Formula, Case, Theory, Remark, "Electron-impact ionization rate coefficient (Maxwellian electrons, kT = 2 eV) [m³/s]", "Electron-impact ionization rate coefficient (Maxwellian electrons, kT = 3 eV) [m³/s]", "Electron-impact ionization rate coefficient (Maxwellian electrons, kT = 5 eV) [m³/s]", "Electron-impact ionization rate coefficient (Maxwellian electrons, kT = 10 eV) [m³/s]"
gaseous Zn(CH2tBu)Cl, name: chloro(neopentyl)zinc, binary-encounter-Bethe (BEB) theory on G0W0 levels//ωB97X-D3(BJ), not checked against measurements, 3.8e-16, 3.5e-15, 2.5e-14, 1.4e-13
gaseous CaI2, name: calcium diiodide, binary-encounter-Bethe (BEB) theory on G0W0 levels//ωB97X-D3(BJ), not checked against measurements, 1.2e-15, 7.9e-15, 4e-14, 1.6e-13